Computed values

According to r2SCAN+rVV10//rev-vdW-DF2, the reaction cyclo[C(CHCH2)CHCHCHCH]* + O* → cyclo[C(CHCH)CHCHCHCH]* + OH* on Mo(110) (remark: the same calculation in rev-vdW-DF2 missed its lab check) has an activation barrier from the separately adsorbed reactants of 1.39 eV.
According to r2SCAN+rVV10//rev-vdW-DF2, cyclo[CCH2CH2CH(O)CHCH2CH2CH](ads) + O(ads) → cyclo[CCH(O)CH2CH2CCHCH2CH2](ads) + OH(ads) on Ru(0001) (remark: the same calculation in rev-vdW-DF2 missed its lab check) has an activation barrier from the separately adsorbed reactants of 1.48 eV.